r2SCAN+rVV10 run on NF3 adsorbed on hydroxylated bixbyite In2O3(111), with 3.4 bridging OH per nm², coverage 0.56 per nm², reacted: split into NO (with O from the surface, on O) and 3 × F (on In), 3 F-N bonds opened (remark: not checked against measurements; other products may be lower) finished: reactive chemisorption energy, gas-phase reference (negative = exothermic) = -5.50 eV
r2SCAN-D4//ωB97X-D3(BJ) run on reactant adduct in the vapor-phase ligand-exchange step InF3 + SiCl(CH3)3 → InClF2 + SiF(CH3)3, singlet (remark: not checked against measurements) finished: H − H(separated reactants) at 298 K = -84.4 kJ mol⁻¹
optB88-vdW//rev-vdW-DF2 run on Si2Cl6(ad) → 2 SiCl3(ad) on Si-terminated NbSi2(10-12), precovered with 13.7 Si per nm², 1.53 nm² cell (remark: the same calculation in rev-vdW-DF2 missed its lab check on clean surfaces' barriers; the layer has a lower arrangement that the search missed; the clean surface's value is doubtful; DFT didn't follow the whole path; it binds differently on the clean surface) finished: transition-state energy relative to that on the clean surface, both referenced to the gas phase = 0.11 eV
r2SCAN with a full core hole run on amorphous phase of In-Ga-Zn-O with 2:1:1 cation stoichiometry, O atom (neighbours Ga at 1.89 Å (which has 5 O), Zn at 2.07 Å (5 O), Zn at 2.09 Å (4 O), In at 2.14 Å (5 O)), defect-free, quenched sample 6, 1 eV broadening, energy scale calibrated to ZnO's measured peak (remark: such values missed their lab check; a learned potential made the glass) finished: O K-edge absorption onset at a cross section of 0.25 Mb = 532.36 eV, centroid energy of the O K-edge absorption spectrum between 528 and 548 eV = 538.38 eV, photon energy of the 1st of 2 absorption maxima at the oxygen K edge = 534.4 eV, position of the 2nd of 2 oxygen K-edge absorption peaks = 537.1 eV
r2SCAN+rVV10 run on MgSiO3 (amorphous), one Ne atom, at one cell's lowest site, centred 2.33 Å from the nearest atom of the undisturbed glass, closest contact Ne to O 2.54 Å (remark: not checked against measurements; a learned potential made the glass) finished: solution energy (relative to the free gas, negative if bound) = 0.08 eV, solution-energy zero-point correction ΔE_ZPE = 0.02 eV
rev-vdW-DF2 run on reaction Rh(EtCp)(chd)* → Rh(EtCp)* + chd* on Rh(111) precovered with 5.7 NH per nm², 1.57 nm² cell, chd: 1,3-cyclohexadiene (remark: this method missed its lab check on clean surfaces' barriers; the path may rise further; a lower path may have been missed; only an estimate, as no saddle converged) finished: activation energy from the adsorbed reactant = 1.64 eV, apparent activation energy relative to the gas-phase reactant = 0.65 eV
r2SCAN run on indium zinc oxide (amorphous, 1 In per 2 Zn), O atom (bonded to 1 In and 3 Zn; 2.62 Å from the defect) at an O vacancy holding one H (charge +1; as H on metal; the missing O was bonded to 4 Zn; nearest metals Zn at 1.8 Å, Zn at 1.8 Å, Zn at 2.0 Å, Zn at 2.4 Å and Zn at 3.1 Å) (remark: not checked against measurements; a learned potential made the glass; without the cell's charged background, about 0.2 eV higher per unit of positive charge; with the core hole its sign may differ) finished: initial-state O 1s binding energy relative to the average for oxygen in the defect-free film = 0.28 eV, initial-state ΔBE(O 1s) vs. the same atom without the defect = 0.26 eV
LDA run on europium-doped HfO2, monoclinic P21/c polymorph, 12.5% cation-site substitution, 3.12% of O sites vacant as compensation, stress-free, one quasi-random Hf28Eu4O62 cell (remark: not checked against measurements) finished: relative energy (polar Pca2_1 phase = 0) = -17.1 meV per formula unit
HSE06 run on near-interface Si vacancy in SiO2/Si0.5Ge0.5(001) with the Si0.5Ge0.5 strained to match Si, 7.9 Å into the Si0.5Ge0.5 from interface 1, at a site bonded to 2 Ge + 2 Si (remark: one site in one model) finished: net spin moment, q = 0 = 0.00 μB, minimum cross-vacancy Si-Ge distance, q = 0 = 2.70 Å
r2SCAN+rVV10 run on antipolar orthorhombic Pbca ZrO2 with cation fractions of 6.25% aluminum and 6.25% tantalum, clamped to the polar phase's (001) plane at 0% biaxial strain, in its own lowest orientation, one quasi-random Zr28Al2Ta2O64 cell finished: average effective coordination number of Al = 5.4, average bond length of Al = 1.977 Å, average effective coordination number of Zr = 6.8, average bond length of Zr = 2.146 Å, average effective coordination number of Ta = 6.7, average bond length of Ta = 2.046 Å
TASK run on oxygen vacancy near the Al2O3/GaN(0001) interface, 1.1 Å into the amorphous Al2O3 from interface 2, the N face, (000-1), of GaN against Al2O3 (remark: one site in one model; shallow levels aren't counted; a nearby site is lower; a lower state of another sort isn't counted; the defect moves or rebonds away from this site; a lower structure may be missing) finished: stable defect charge at E_F − E_V = 0, with E_V that of GaN = 2 e, equilibrium charge state with E_F at the conduction band edge of GaN = 0.00 e
RPBE run on Re diffusion along the symmetric tilt grain boundary of hcp Ru with boundary plane (11-21) and tilt axis [1-100] (remark: the same calculation in r2SCAN missed its lab check) finished: E_segr vs the solute in its ground-state site in bulk Ru (<0 = bound) = -0.04 eV
ωB97M-V/C-PCM//B3LYP-D4 run on the aqueous oxidation of the Ge-Si bond of Ge(OH)2F-SiH3 (a cluster model of SiGe) by HO2⁻, 3 further explicit waters, etchant at 1 mol/L, an alternative to the lowest path found, multistep oxidation (remark: this method missed its lab check; rough, as a constrained structure stands in for a saddle; ωB97M-V's barriers for Ge and SiGe are far above those from measured etch rates) finished: Gibbs free energy barrier at 25 °C (largest rise from the reactants or any preceding minimum) = 88.8 kJ mol⁻¹
RPBE at r2SCAN's lattice run on monoclinic Ga2O3, complex of Be substituting for Ga and S substituting for O (Be_{Ga}–S_{O}), charge +1, at a 4-fold site of Ga and a 3-fold site of O, C1 symmetry finished: average distance between the defect Be atom and 3 neighboring O atoms = 1.616 Å, length of the defect's S-O bond = 1.727 Å
HSE06 on r2SCAN geometries run on amorphous In-Ga-Zn oxide (In:Ga:Zn = 2:3:1), Ga atom (neighbours O at 1.82, 1.84 and 1.85 Å; nearest metal In at 2.96 Å; 2.19 Å from the defect) at an O vacancy with one H 4.0 Å away (charge 0; as H on metal; the missing O was bonded to 2 In and 2 Ga; the metals nearest to the vacant site are In at 1.7 Å, Zn at 1.8 Å, Ga at 2.2 Å, Ga at 3.2 Å and Ga at 3.6 Å) (remark: a learned potential made the glass; it may ionize in a larger cell; this form is never the stable one in HSE06) finished: local s spin magnetization inside the PAW sphere = 0.034 electrons, p-orbital spin population in the atom's PAW sphere = 0.056 electrons, local d spin magnetization in the PAW sphere = 0.021 electrons
ωB97M-V/SMD//B3LYP-D4 run on cleavage of the Si–O bond by HF in water for the SiF3-OSi(OH)3 cluster model of SiO2, 6 further explicit waters, etchant at 1 mol/L, associative path (remark: this method missed its lab check) finished: Gibbs free energy barrier at 25 °C (largest rise from the reactants or any preceding minimum) = 25.2 kJ mol⁻¹, log10 k (Eyring, per bond, k in s⁻¹, 25 °C, 1 M etchant) = 8.4
r2SCAN run on low-density amorphous InGaZnO4 (5.53 g/cm³), In atom (with a share of the trapped electrons; neighbours O at 2.22, 2.23 and 2.26 Å; H at 1.82 Å; nearest metal In at 2.84 Å; 1.82 Å from the defect) at an O vacancy with one H 2.5 Å away (charge -1; as H on metal; the missing O was bonded to 4 In; the metals nearest to the vacant site are In at 1.9 Å, In at 2.0 Å, In at 2.5 Å, In at 2.7 Å and Ga at 3.6 Å) (remark: not checked against measurements; a learned potential made the glass; metals trap two of the electrons, and in HSE06 such forms are almost never as stable as charge +1; includes a lasting rearrangement of the glass; without the cell's charged background, about 0.2 eV higher per unit of positive charge; with the core hole its sign may differ) finished: initial-state In 1s binding energy relative to the average for indium in the defect-free film = 0.34 eV, initial-state ΔBE(In 1s) vs. the same atom without the defect = -0.07 eV
r2SCAN run on CoSi (#198), B interstitial (B_{i}), under 1 bar each of B2H6 and H2, if no compound forms (remark: not checked against measurements) finished: log₁₀ c_eq (dissolved B atoms per host atom, T = 100 °C) = -34.4, log₁₀ c_eq (dissolved B atoms per host atom, T = 400 °C) = -17.0, log₁₀ c_eq (dissolved B atoms per host atom, T = 800 °C) = -8.8
optB88-vdW//rev-vdW-DF2 run on elementary step CH3C(C)CH* → CH3CC* + CH* over Al/Cu-terminated CuAl2(101) (θ phase) (remark: the same calculation in rev-vdW-DF2 missed its lab check) finished: activation energy from the adsorbed reactant = 1.59 eV
r2SCAN run on an O vacancy with added NH near the interface of amorphous HfO2 on amorphous In2O3, 0.6 Å into the amorphous In2O3 from interface 1 (remark: one site in one model; shallow levels aren't counted; the passivant doesn't stay bonded at the defect; the defect moves or rebonds away from this site; includes a wider rearrangement of the stack; a more oxidized form may be more stable) finished: most stable defect charge state with the Fermi energy at the amorphous In2O3 valence-band edge = 6 e
r2SCAN+rVV10 run on amorphous Si3N4 with 4.3 NH2 and 4.3 NH per nm², etch step (*N)2(*NH)SiF + HCl(g) → (*N)2SiClF···*NH2 (HCl adding across the Si-N back bond (to *NH)), at the Si that starts bonded to F at 1.61, N at 1.70, N at 1.78 and N at 1.82 Å, 1.16 nm² cell (remark: a proton is already shared or passed in the adsorbed state; one patch of a glass that a learned potential made; one site of one small amorphous model; other bonds change too; the surface is metastable, as it has a lower form) finished: ΔE_ZPE, adsorbed reactant to TS = 0.01 eV
PBEsol run on Mo (#229), gallium as a solute on the (110) face, unreconstructed, with the step along [1-11], on the vicinal (5 4 -1) surface with terraces 11.5 Å wide, one Ga per 8.1 Å of step, with Ga as an adatom on the terrace finished: height h above the ideal (unrelaxed) terrace = 1.87 Å, shortest gallium-molybdenum distance = 2.54 Å
LAK on r2SCAN geometries run on indium gallium oxide (amorphous, 3 In per 1 Ga), In atom (bonded to 5 O at 2.03 to 2.26 Å), defect-free, quenched sample 6 (remark: such values missed their lab check, which had only other elements; a learned potential made the glass) finished: C_Q(¹¹⁵In) = -256 MHz
ωB97M-V//ωB97X-D3(BJ) run on gas-phase formation of MoH4 and HCl from MoH3Cl and H2 by protonolysis (remark: this method missed its lab check on activation energies; the saddle lies below the separated products) finished: activation enthalpy at 298 K relative to the separated reactants on the triplet surface = 134.7 kJ mol⁻¹
PBEsol on r2SCAN+rVV10 geometries run on ferroelectric Pca2_1 Hf0.5Zr0.5O2(001) film sandwiched between W(110) electrodes under short-circuit conditions, 8 cation planes thick, ordered alloy, bcc W strained to fit the film, abrupt single-domain model, polarization counted from cubic fluorite, with Ti in place of the metal of the electrode's first plane at its top interface, polarized away from the top interface (remark: the same calculation in HSE06 missed its lab check) finished: Φ_n (P pointing away from the interface) = 0.95 eV, E_C − E_F at the interface that the polarisation points towards = 1.78 eV, E_F − E_V at the interface that the polarisation points away from = 3.11 eV, depth of the valence-band maximum below the electrode Fermi level (P toward the interface) = 2.28 eV
TASK run on a Ga vacancy near the interface of pseudomorphic Al0.5Ga0.5N on GaN(0001), 3.6 Å into the GaN from interface 1, the Ga face, (0001), of GaN against Al0.5Ga0.5N, at a site bonded to 4 N (remark: one site in one model; the same calculation in HSE06 missed its lab check) finished: effective Hubbard correlation energy U of the defect at charge -1 = 0.44 eV, effective Hubbard correlation energy U of the defect at charge -2 = 0.43 eV
r2SCAN molecular dynamics run on a-HfO2 with 6.7 OH per nm², modified by swapping OH for F at 3.3 per nm², recoil ejection of F from the surface, kick along the outward normal to the F atom, which has 2 F-Hf bonds to the surface and lies 1.93 Å below the highest atom, 1.19 nm² cell at 0 K (remark: not checked against measurements; the fragment may still share charge with the slab where its flight was stopped; a learned potential made the glass) finished: energy threshold for recoil-induced ejection (E_thr) = 9.63 eV, ratio of the recoil energy threshold to the removal energy with atoms held fixed = 1.26
ωB97M-V/C-PCM//B3LYP-D4 run on the aqueous cleavage of the Ge-O bond of Ge(GeH3)(OH)2-OGeH3 (a cluster model of germanium's native oxide) by HF with H3O⁺, 3 further explicit waters, etchant at 1 mol/L, its parts already together, an alternative to the lowest path found, associative path (remark: this method missed its lab check) finished: Gibbs free energy barrier at 25 °C (largest rise from the reactants or any preceding minimum) = 27.5 kJ mol⁻¹
r2SCAN+rVV10 run on amorphous SiO2 with 2.1 OSiMe3 and 2.1 OH per nm², etch step (*O)3Si(OH) + HF(g) + H2O(g) → (*O)2SiF(OH) + *OH + H2O(g) (HF breaking the Si-O back bond, with H2O as the proton's relay), at the Si that starts bonded to O at 1.60, O at 1.61, O at 1.62 and O at 1.65 Å, whose 1.61 Å bond breaks, 1.45 nm² cell (remark: not checked against measurements; one patch of a glass that a learned potential made; one site of one small amorphous model) finished: E_coads (both molecules before reaction, negative when bound) = -1.22 eV, ΣE(isolated products) − ΣE(isolated reactants) = 0.70 eV, energy of reaction for the most favourable site examined, with reactants and products at infinite separation = -1.02 eV
PBEsol run on polar Pca2₁ ZrO2 containing Ca on 6.25% of cation sites together with compensating O-site vacancies on 3.12% of O sites, (111) film at 0% biaxial strain, one quasi-random Zr30Ca2O62 cell (remark: not checked against measurements; the polar phase is strongly distorted) finished: direction-averaged clamped-strain static permittivity = 32.4, static dielectric constant perpendicular to the film plane at constant strain = 34.3, ε_∞ (mean) = 5.37, static relative permittivity ε_r along the long axis a at constant strain = 24.7, static dielectric tensor component ε_22 at constant strain = 32.0, clamped static relative permittivity along the polar axis c = 40.6
r2SCAN run on Si vacancy holding 3 added H near the interface of SiO2 on Si0.75Ge0.25(001) with the in-plane lattice of Si, 3.5 Å into the Si0.75Ge0.25 from interface 1 (remark: one site in one model; a nearby site is lower; a lower state of another sort isn't counted; includes a wider rearrangement of the stack; not checked against measurements) finished: binding energy (positive if bound) relative to 3 separate atoms of interstitial H 8.3 Å into the Si0.75Ge0.25 (Fermi level at the VBM of Si0.75Ge0.25) = 5.98 eV, binding energy (positive if bound) relative to 3 separate atoms of interstitial H 8.3 Å into the Si0.75Ge0.25 (Fermi level at mid-gap of Si0.75Ge0.25) = 6.57 eV
r2SCAN+rVV10 run on fluorinated wurtzite ZnO(10-10) (F coverage 11.9 nm⁻²), surface Zn atom (bonded to O and 2 F, and to O of the adsorbate; 0.9 Å below the adsorbate-free surface's top heavy atom) beside intact adsorbed EtOH, coverage 0.75 per nm² (remark: the surface is metastable, as it has a lower form) finished: Zn–O bond length = 1.91 Å, minimum bond distance r_min(Zn–F) = 2.00 Å, Zn-F bond length (max) = 2.07 Å, bond length between surface Zn and adsorbate O = 2.01 Å